When the P primary knock-on atom (PKA) in GaP [F-43m, cubic] (single 39.1 eV recoil along [0.32 -0.48 1] in a 144-atom cell at 0 K, 4-fold Ga coordination, launched 26° from the vector to a bonded neighbour, initial line of flight passing 1.0 Å from the Ga atom 2.1 Å ahead) is calculated with r²SCAN molecular dynamics (remark: may be off, as a trajectory didn't conserve energy well), the recoil atom displacement after 433.76 fs is 7.28 Å, the recoil atom displacement after 653.52 fs is 6.64 Å, the recoil atom displacement after 976.95 fs is 6.60 Å and the recoil atom displacement after 1467.4 fs is 6.91 Å.

We ran r²SCAN molecular dynamics on the W primary knock-on atom (PKA) in WSe2 (2H polytype, 6-fold Se-coordinated, 150-atom supercell at 0 K, r2SCAN+rVV10 lattice constants, recoil along [-0.32 1 -0.68 -0.47], 16° from the nearest bond direction, impact parameter 0.7 Å to the Se atom 2.4 Å ahead, single trajectory at a 29.7 eV recoil) and found that its recoil atom displacement after 1062.24 fs is 3.75 Å and its recoil atom displacement after 1587.24 fs is 3.34 Å.